Simulation summary

the strontium zirconium tin oxide Sr3ZrSn2O9 (Cmmm, No. 65) ((010) plane strained biaxially by +2%, remaining dimensions unchanged) was studied in SCAN, where its effective mass of electrons equals 0.32 m_e. thorium titanate (C2/c, No. 15) was studied in r2SCAN, where its effective mass of electrons equals 3.02 m_e.